Q: What does HSEsol give for the (1 1 0) surface of RuPt<sub>5</sub> (P4/mmm, tetragonal) (film 3.9 angstroms in thickness) (remark: doubtful)?
A: The density of electronic states g(E) within roughly 0.2 eV on either side of the Fermi level is 0.689 states/eV per atom.

Q: What does N12 give for a (100) film of Ag<sub>2</sub>Sn (about 7 Å thick, with zirconium in place of the outermost tin) (remark: doubtful)?
A: The density of electronic states g(E) within roughly 0.2 eV on either side of the Fermi level is 0.764 states/eV per atom.

Task: estimate the DFT (PBEsol) result for MgIrRhAl (F-43m, cubic).
Answer: density of electronic states g(E) within roughly 0.2 eV on either side of the Fermi level 0.272 states/eV per atom, Fermi velocity averaged over the Fermi surface 9.076 10⁵ m/s, Hill shear modulus 106.0 GPa, modulus of elasticity (Hill average) 268.0 GPa, C11 320.2 GPa and C12 123.9 GPa

Q: What does r2SCAN meta-GGA give for the (1 0 1) surface of Zr<sub>2</sub>TiGa<sub>2</sub> (P4/mbm, tetragonal) (film 6.6 angstroms in thickness) (remark: doubtful)?
A: The density of electronic states g(E) within roughly 0.2 eV on either side of the Fermi level is 0.743 states/eV per atom, the electron spin polarization in an energy window around E<sub>F</sub> is -0.86 % and the highest spin moment of any atom is 1.409 Bohr magnetons.

Task: estimate the HSE06 hybrid DFT result for the (11-20) surface of NbTi<sub>2</sub>C<sub>3</sub> (P-3m1, trigonal) (film 9.2 angstroms in thickness).
Answer: density of electronic states g(E) within roughly 0.2 eV on either side of the Fermi level 0.256 states/eV per atom

Q: What does SG4 give for PtNi<sub>3</sub>Al<sub>6</sub> (P3m1, trigonal)?
A: The density of electronic states g(E) within roughly 0.2 eV on either side of the Fermi level is 0.245 states/eV per atom.

Task: estimate the DFT (PBEsol) result for the (1 0 0) surface of Co<sub>2</sub>Pt<sub>2</sub>Ni<sub>5</sub> (C2/m, monoclinic) (film 10.2 angstroms in thickness).
Answer: density of electronic states g(E) within roughly 0.2 eV on either side of the Fermi level 1.346 states/eV per atom, electron spin polarization in an energy window around E<sub>F</sub> -69.55 % and highest spin moment of any atom 1.962 Bohr magnetons

Task: estimate the DFT-LDA result for the (0 1 0) surface of TiTaNi<sub>2</sub>Si<sub>2</sub> (Amm2, orthorhombic) (film 7.9 angstroms in thickness).
Answer: density of electronic states g(E) within roughly 0.2 eV on either side of the Fermi level 0.797 states/eV per atom

Task: estimate the HSE06 hybrid DFT result for the (10-10) surface of Ca2Ag (P-62m) (14.1 Å film) (remark: doubtful).
Answer: density of electronic states g(E) within roughly 0.2 eV on either side of the Fermi level 0.656 states/eV per atom

Task: estimate the DFT (PBEsol) result for Mg2Ge (P-62m).
Answer: density of electronic states g(E) within roughly 0.2 eV on either side of the Fermi level 0.237 states/eV per atom

Task: estimate the SCAN+rVV10 result for the (1 0 0) surface of Hf<sub>3</sub>Si (I4/mmm, tetragonal) (film 8.2 angstroms in thickness).
Answer: density of electronic states g(E) within roughly 0.2 eV on either side of the Fermi level 1.079 states/eV per atom

Task: estimate the DFT (PBEsol) result for the (100) surface of WMoC2 (Imm2) (5.8 Å film).
Answer: density of electronic states g(E) within roughly 0.2 eV on either side of the Fermi level 0.560 states/eV per atom